| crystal | functional | result |
|---|---|---|
| [Ni(pz)2(ZrF₆)] (pz = pyrazine) with an applied strain of +0.6% | PBE-D4 | free diameter of the channel bottleneck 3.02 Å; binding energy of CO₂ 60.7 kJ/mol; binding energy of C₂H₂ 59.9 kJ/mol; binding energy of xenon 37.0 kJ/mol |
| [Zn(pz)2(ZrF₆)] (pz = pyrazine) with an applied strain of +0.5% | The DFT code (rVV10) | free diameter of the channel bottleneck 3.94 Å; binding energy of CO₂ 57.0 kJ/mol; binding energy of C₂H₂ 60.8 kJ/mol; binding energy of xenon 45.5 kJ/mol |
| Ni(pyz)2(HfF₆) | PBE-D4 | free diameter of the channel bottleneck 2.96 Å; binding energy of CO₂ 61.5 kJ/mol; binding energy of C₂H₂ 60.2 kJ/mol; binding energy of xenon 36.0 kJ/mol |
| [Mg(pz)2(SiF₆)] (pz = pyrazine) with an applied strain of +2% | The DFT code (rVV10) | free diameter of the channel bottleneck 3.72 Å; binding energy of CO₂ 47.1 kJ/mol; binding energy of C₂H₂ 52.7 kJ/mol |
| [Cu(pz)2(NbOF₅)] (pz = pyrazine) with an applied strain of +2% | PBE-D4 | free diameter of the channel bottleneck 3.79 Å; binding energy of CO₂ 48.8 kJ/mol; binding energy of C₂H₂ 55.9 kJ/mol; binding energy of xenon 38.7 kJ/mol |
| Cd(aminopyrazine)2SiF6 at −2% strain | r²SCAN-D4 geometry with van der Waals radii | free diameter of the channel bottleneck 3.38 Å |
| Mg(fluoropyrazine)(triazine)ZrF6 at −1% strain | r²SCAN-D4 geometry with van der Waals radii | free diameter of the channel bottleneck 3.04 Å |
| [Zn(2-aminopyrazine)(pyrazine)(SiF₆)] | PBE-D4 | free diameter of the channel bottleneck 3.11 Å; binding energy of xenon 34.6 kJ/mol |